compound & space group & case & functional & E$_{f}$ [eV atom⁻¹] & observed \\
\hline
β-MnO2 & P42/mnm & - & r²SCAN & -2.01 & formation enthalpy = -124.2 kcal/mol (pyrolusite, 298 K) \\
Na2In2GeS6 & Cc & - & r2SCAN+rVV10 & -0.92 & - \\
B2 MgTl & Pm-3m & - & r²SCAN & -0.03 & formation enthalpy = -12 kcal/mol (298 K) \\
NaGaS$_{2}$ & I-42d & - & r²SCAN & -1.13 & - \\
dysprosium chloride & C2/m & - & r²SCAN & -2.63 & formation enthalpy = -989 kJ/mol, or -2.56 eV/atom (monoclinic AlCl3 type, 298 K, calorimetry) \\
Nd$_{4}$Pd$_{3}$Ga & Pmm2 & - & r²SCAN & -0.79 & - \\
MgCdTeSe & R3m & - & r2SCAN+rVV10 & -0.92 & - \\
ThIr$_{2}$Si$_{2}$ & P4/nmm & - & r²SCAN & -1.16 & - \\
YSbO$_{4}$ & P2$_{1}$/c & - & r²SCAN & -2.56 & - \\
KPrTe$_{4}$ & P4/nbm & - & r²SCAN & -1.15 & - \\
Cu$_{2}$MgSiSeS$_{3}$ & Pmn2$_{1}$ & - & r2SCAN+rVV10 & -0.79 & - \\
gamma-Ba$_{4}$Ta$_{2}$O$_{9}$ & P6$_{3}$/m & - & r²SCAN & -3.24 & - \\
Gd2S3-type scandium oxide & - & ISPIN = 1 & r²SCAN & -3.69 & Sc2O3 (Ia-3): formation enthalpy = -455.4 kcal/mol (298 K) \\
M-type LuTaO4 & C2/c & - & r²SCAN & -3.52 & - \\
MnP-type molybdenum monoarsenide & Pnma & - & r²SCAN & -0.27 & - \\
BaWN$_{3}$ & P2$_{1}$/c & - & HSE06+D3 & -0.65 & - \\
ThAuSi & P-6m2 & - & r²SCAN & -0.85 & - \\
ScBC & Cmcm & - & r²SCAN & -0.62 & - \\
3R-CuRhO$_{2}$ & - & - & r2SCAN+U & -0.88 & - \\
chalcopyrite lithium gallium telluride & I-42d & - & HSE06+D3 & -0.71 & - \\
Ta$_{2}$Cr$_{3}$Si & P6$_{3}$/mmc & - & r²SCAN & -0.28 & - \\
Ba$_{4}$Se$_{3}$Br & I4/mmm & - & r2SCAN+rVV10 & -2.29 & - \\
Aurivillius-phase strontium bismuth titanate & Cmc2$_{1}$ & - & r2SCAN+rVV10 & -2.60 & - \\
ordered CuTe$_{0.5}$S$_{0.5}$ & P-4m2 & - & r2SCAN+rVV10 & -0.18 & - \\